DFT results

| formula | space group | method | energy of mixing from HgGeS and HgSiS in the Pmn21 structure [meV/atom] |
|---|---|---|---|
| Hg4SiGe3S4 | No. 8 | DFT (PBEsol) | -1.443 |